DFT results

According to DFT-r2SCAN, Mg3Pd4In4 (Immm) has an absorption of a small sphere in water (400 to 700 nm) of 19 μm²/μm³ and an absorption of a small sphere in water (700 to 1350 nm) of 3.0 μm²/μm³.
According to DFT-r2SCAN, SrRhSn (C2/m) has an absorption of a small sphere in water (400 to 700 nm) of 24 μm²/μm³ and an absorption of a small sphere in water (700 to 1350 nm) of 4.8 μm²/μm³.
According to DFT-r2SCAN, orthorhombic AlBCr (Cmcm) has an absorption of a small sphere in water (400 to 700 nm) of 7.9 μm²/μm³ and an absorption of a small sphere in water (700 to 1350 nm) of 2.4 μm²/μm³.
At the DFT-r2SCAN level, tetragonal BaPtSnZn2 (I4mm) shows an absorption of a small sphere in water (400 to 700 nm) of 21 μm²/μm³ and an absorption of a small sphere in water (700 to 1350 nm) of 4.5 μm²/μm³.
At the DFT-r2SCAN level, Pr5B2C5 (P4/ncc) shows an absorption of a small sphere in water (400 to 700 nm) of 14 μm²/μm³ and an absorption of a small sphere in water (700 to 1350 nm) of 8.3 μm²/μm³.
At the DFT-r2SCAN level, monoclinic CuZn4 (Cm) shows an absorption of a small sphere in water (400 to 700 nm) of 13 μm²/μm³ and an absorption of a small sphere in water (700 to 1350 nm) of 3.2 μm²/μm³.
At the DFT-r2SCAN level, monoclinic Au5Cu2Pd4 (C2/m) shows an absorption of a small sphere in water (400 to 700 nm) of 20 μm²/μm³ and an absorption of a small sphere in water (700 to 1350 nm) of 5.1 μm²/μm³.
At the r2SCAN+rVV10 level, tetragonal BiCLa2Y (P4/mmm) shows an absorption of a small sphere in water (400 to 700 nm) of 15 μm²/μm³ and an absorption of a small sphere in water (700 to 1350 nm) of 11 μm²/μm³.
According to DFT-r2SCAN, orthorhombic AlCa2Zn5 (Cmcm) has an absorption of a small sphere in water (400 to 700 nm) of 23 μm²/μm³ and an absorption of a small sphere in water (700 to 1350 nm) of 3.6 μm²/μm³.
According to DFT-r2SCAN, orthorhombic MgPdZn2 (Pmmn) has an absorption of a small sphere in water (400 to 700 nm) of 20 μm²/μm³ and an absorption of a small sphere in water (700 to 1350 nm) of 2.9 μm²/μm³.
At the r2SCAN+rVV10 level, 1T-Se2V shows an absorption of a small sphere in water (400 to 700 nm) of 15 μm²/μm³ and an absorption of a small sphere in water (700 to 1350 nm) of 4.1 μm²/μm³.
At the r2SCAN+rVV10 level, rhombohedral Ba2GaPd (R3m) shows an absorption of a small sphere in water (400 to 700 nm) of 42 μm²/μm³ and an absorption of a small sphere in water (700 to 1350 nm) of 6.9 μm²/μm³.